First-principles data

formula & system & theory & remark & result \\
\hline
α-cristobalite SiO2(101) with 4.9 single silanols per nm² & reaction O-In(acac)2* + H2O → O-In(OH)(acac)* + Hacac (co-reactant's ligand exchange; following O-H* + In(acac)3 → O-In(acac)2* + Hacac; the grafted In is bonded to one O and one OH of the surface), 1.63 nm² cell & transition-state theory on rev-vdW-DF2//r2SCAN+rVV10 & r2SCAN+rVV10 missed its lab check on barriers; a higher saddle may lie on the way; a lower path may exist; the products lie above the transition state & common logarithm of the reaction rate in s⁻¹ per open site under 1 Torr of reactant gas at 100 °C 0.9; common logarithm of the reaction rate in s⁻¹ per open site under 1 Torr of reactant gas at 200 °C 1.0; common logarithm of the reaction rate in s⁻¹ per open site under 1 Torr of reactant gas at 300 °C 1.0; common logarithm of the reaction rate in s⁻¹ per open site under 1 Torr of reactant gas at 400 °C 1.1; log10 of the rate constant (s⁻¹) for reaction from the adsorbed state at 100 °C 1.7; log10 of the rate constant (s⁻¹) for reaction from the adsorbed state at 200 °C 4.0 \\
AlI$_{3}$* dissociation to AlI$_{2}$* and I* on the Al/Rh-terminated RhAl(110) surface at a preadsorbed F coverage of 11.9 nm⁻² & surface cell area 1.01 nm² & rev-vdW-DF2 & this method missed its lab check on clean surfaces' barriers; the surface itself rearranges; the layer rearranges into a lower form than its reference; an adsorbed state may be short-lived; it may split as it lands; the layer has a lower arrangement that the search missed; the saddle has no imaginary mode on a rigid slab; counts from the reactant's rearranged layer; may include a further rebuilding of the surface & transition-state energy relative to the adsorbed reactant 0.07 eV \\